- TiYF$_{6}$ (#71): r2SCAN+U volume 17.9 Å³ per atom